Simulation summary

Formula & Space group & Functional & Result \\
\hline
tetragonal SrMnRuGe$_2$ & I$\bar{4}$m2, no. 119 & r2SCAN & enthalpy of formation -0.5 eV atom⁻¹ \\
rhombohedral KNaF$_2$ & R$\bar{3}$m, no. 166 & r2SCAN & mean Bader effective charge Q$_B$ of K 0.86 e; mean Bader effective charge Q$_B$ of Na 0.90 e; mean Bader effective charge Q$_B$ of F -0.88 e \\